{"compound": "trigonal As3 In4 N1", "space_group": "P3m1", "method": "v2-sregTM", "density of states within about 0.2 eV of the Fermi level [states/eV per atom]": 0.084}